DFT (PBEsol) gives monoclinic LaHgHfAs$_{3}$ (space group P2$_{1}$/m) a mean density of states in a window of roughly ±0.4 eV centred on E$_{F}$ of 0.294 states/eV per atom.
DFT (r2SCAN) predicts that tetragonal Sr$_{4}$CaO$_{5}$ (space group I4/m) (remark: doubtful) has a m$_{e}$* of 0.53 m_e.
DFT (LDA) predicts that Ag3NiCu2Sn2 (space group Amm2) has a mean density of states in a window of roughly ±0.2 eV centred on E$_{F}$ of 0.388 states/eV per atom.
MACE-MPA-0 (machine-learned potential) predicts that trigonal BaSn$_{2}$Te$_{3}$ (space group P-3m1) has a bulk modulus K of 34 GPa.
HSE06+D3 predicts that monoclinic HfZrS$_{4}$ (space group P2/m) (uniaxial strain ε = -3% along [010]) has a calculated E$_{g}$ (direct) of 1.534 eV, a strain energy E$_{s}$ of 9.678 meV atom⁻¹ and a uniaxial stress σ (positive in tension) of -4.396 GPa.
HSE12s predicts that orthorhombic Al$_{4}$N$_{3}$As (space group Pmm2) has a calculated energy gap of 0.00 eV.
DFT (PBEsol) gives orthorhombic ZrHf$_{3}$C$_{4}$ (space group Cmmm) a λ of 0.178 and a conduction-electron mean free path at 300 K of 22.55 nm.
DFT (r2SCAN) predicts that rhombohedral BaAu$_{2}$In (space group R-3m) has an enthalpy of formation of -0.64 eV atom⁻¹.